At the r2SCAN molecular dynamics level, the recoil ejection of SiF from the surface of HF-modified Si(100) (3.4 HF nm⁻² added to the bare p(2×2) buckled-dimer surface) (8.667 eV of recoil energy imparted along the outward normal to the entire SiF moiety, attached via 3 Si–Si bonds with its Si lying 1.51 Å beneath the topmost atom, 1.18 nm² simulation cell, 0 K, single run) shows a change in potential energy ΔU at t = 100.3 fs of 6.65 eV, a change in potential energy ΔU at t = 127.3 fs of 6.84 eV and a change in potential energy ΔU at t = 158.8 fs of 6.84 eV.
At the r2SCAN molecular dynamics level, one impact of a neutral 6.8 eV Xe atom on bare Pt(111) (incident at 30° from the normal, on a line that passes 0.53 Å from Pt at the top and 0.58 Å from Pt 2.3 Å below the top, slab at 0 K, depths below the host's highest atom, negative above it) (remark: one trajectory, not a mean) shows a change in potential energy ΔU at t = 364.2 fs of 1.30 eV.
According to r2SCAN molecular dynamics, the recoil ejection of O from the surface of α-cristobalite SiO2(101) with 4.9 Si-H per nm² (single trajectory, O bonded to 2 Si atoms of the slab and 1.34 Å lower than the highest atom, given 12.53 eV of kinetic energy along the outward normal, 1.63 nm² supercell, T = 0 K) has a change in potential energy ΔU at t = 4.49 fs of 1.79 eV, a change in potential energy ΔU at t = 9.61 fs of 5.07 eV, a change in potential energy ΔU at t = 15 fs of 7.53 eV, a change in potential energy ΔU at t = 23.51 fs of 9.38 eV, a change in potential energy ΔU at t = 34.95 fs of 9.99 eV and a change in potential energy ΔU at t = 51.24 fs of 10.54 eV.
According to r2SCAN molecular dynamics, one impact of a neutral 8 eV He atom on bare W(100) surface (normal incidence, impact parameters 0.90 Å to top-layer W and 1.31 Å to W at depth 1.5 Å, slab at 0 K, depth measured from the topmost host atom, positive inward) (remark: one trajectory, not a mean) has a change in potential energy ΔU at t = 92.9 fs of 0.30 eV.
At the r2SCAN molecular dynamics level, one impact of a neutral 5 eV F atom on bare monoclinic HfO2(-111) (incident along the normal, on a line that passes 0.80 Å from O 1.2 Å below the top and 1.59 Å from Hf 1.2 Å below the top, slab at 0 K, depths below the host's highest atom, negative above it) (remark: the total energy wasn't well conserved; one trajectory, not a mean) shows a change in potential energy ΔU at t = 1.2 fs of -0.24 eV, a change in potential energy ΔU at t = 9.8 fs of -0.44 eV, a change in potential energy ΔU at t = 18.2 fs of -0.73 eV, a change in potential energy ΔU at t = 26.6 fs of -0.69 eV, a change in potential energy ΔU at t = 35.6 fs of 0.99 eV and a change in potential energy ΔU at t = 41.1 fs of 1.98 eV.
At the r2SCAN molecular dynamics level, one impact of a neutral 5 eV Ar atom on graphite(0001) (incident at 45° from the normal, on a line that passes 1.42 Å from C at the top and 0.43 Å from C at the top, slab at 0 K, depths below the host's highest atom, negative above it) (remark: the total energy wasn't well conserved; one trajectory, not a mean) shows a change in potential energy ΔU at t = 98.8 fs of 1.27 eV, a change in potential energy ΔU at t = 117 fs of 1.36 eV, a change in potential energy ΔU at t = 135.2 fs of 1.27 eV, a change in potential energy ΔU at t = 153.3 fs of 0.94 eV, a change in potential energy ΔU at t = 171.5 fs of 0.62 eV and a change in potential energy ΔU at t = 213.1 fs of 0.54 eV.
At the r2SCAN molecular dynamics level, one impact of a neutral 35 eV Ar atom on bare Ru(0001) surface (θi = 0° from the normal, aim point 0.1 Å off the center of the widest top-layer gap, impact parameter b = 1.46 Å (top Ru) and 1.58 Å (top Ru), T_slab = 0 K, depth = 0 at the topmost host atom, positive downward) (remark: one trajectory, not a mean) shows a change in potential energy ΔU at t = 41 fs of 15.93 eV, a change in potential energy ΔU at t = 107.2 fs of 23.71 eV, a change in potential energy ΔU at t = 129.7 fs of 21.65 eV, a change in potential energy ΔU at t = 150.2 fs of 18.33 eV, a change in potential energy ΔU at t = 189.5 fs of 19.14 eV and a change in potential energy ΔU at t = 232.4 fs of 20.48 eV.
At the r2SCAN molecular dynamics level, the recoil ejection of F from the surface of TiN (100) (bare starting surface, added fluorine coverage 2.8 nm⁻²) (outermost F atom with 1 F-Ti bond to the surface, 6.479 eV recoil along the outward surface normal, 0.71 nm² cell, 0 K, single trajectory) (remark: the fragment may still share charge with the slab where its flight was stopped) shows a change in potential energy ΔU at t = 6.9 fs of 1.31 eV, a change in potential energy ΔU at t = 14.91 fs of 2.76 eV, a change in potential energy ΔU at t = 22.7 fs of 3.63 eV, a change in potential energy ΔU at t = 33.47 fs of 4.28 eV and a change in potential energy ΔU at t = 45.47 fs of 4.47 eV.
According to r2SCAN molecular dynamics, one impact of a neutral 15 eV Ar atom on rearranged form of amorphous Si3N4 with NH2 and NH (incident along the normal, aimed at a point 0.1 Å from the highest Si atom, on a line that passes 0.60 Å from H 0.7 Å above the top and 0.66 Å from N at the top, slab at 0 K, depths below the host's highest atom, negative above it) (remark: the total energy wasn't well conserved; one trajectory, not a mean; a learned potential made the glass) has a change in potential energy ΔU at t = 228.3 fs of 4.52 eV.
At the r2SCAN molecular dynamics level, the recoil ejection of GeH from the surface of H-terminated Ge(110) (one H per surface Ge atom) (8.827 eV of recoil energy imparted along the outward normal to the entire GeH moiety, attached via 3 Ge–Ge bonds with its Ge lying 1.26 Å beneath the topmost atom, 1.36 nm² simulation cell, 0 K, single run) shows a change in potential energy ΔU at t = 10.6 fs of 0.73 eV, a change in potential energy ΔU at t = 22.31 fs of 2.14 eV, a change in potential energy ΔU at t = 35.15 fs of 3.69 eV, a change in potential energy ΔU at t = 50.46 fs of 4.84 eV, a change in potential energy ΔU at t = 70.26 fs of 5.73 eV and a change in potential energy ΔU at t = 92.3 fs of 5.56 eV.
According to r2SCAN molecular dynamics, the recoil ejection of Ga(OH) from the surface of rearranged form of amorphous InGaZnO4 with OH (single 16.61 eV recoil event, entire Ga(OH) fragment knocked perpendicularly away from the surface, initially held by 3 Ga–O bonds with its Ga atom 2.48 Å lower than the highest atom, lateral cell area 1.16 nm², 0 K) (remark: may be off, as the trajectory didn't conserve energy well; a learned potential made the glass) has a change in potential energy ΔU at t = 82.23 fs of 8.76 eV, a change in potential energy ΔU at t = 100.23 fs of 9.65 eV, a change in potential energy ΔU at t = 121.23 fs of 9.34 eV, a change in potential energy ΔU at t = 143.43 fs of 10.07 eV, a change in potential energy ΔU at t = 172.35 fs of 10.20 eV and a change in potential energy ΔU at t = 205.35 fs of 11.38 eV.
At the r2SCAN molecular dynamics level, one impact of a neutral 25 eV Ar atom on single-layer MoS2 (target at 0 K, bombarded at normal incidence, line of incidence 1.44 and 1.89 Å from two S atoms in the top surface plane, depth zero at the highest host atom, negative on the vacuum side) (remark: one trajectory, not a mean) shows a change in potential energy ΔU at t = 1.2 fs of -0.02 eV, a change in potential energy ΔU at t = 7.1 fs of 0.10 eV, a change in potential energy ΔU at t = 13.1 fs of 0.97 eV, a change in potential energy ΔU at t = 19.2 fs of 4.28 eV, a change in potential energy ΔU at t = 26.3 fs of 10.26 eV and a change in potential energy ΔU at t = 38.3 fs of 15.93 eV.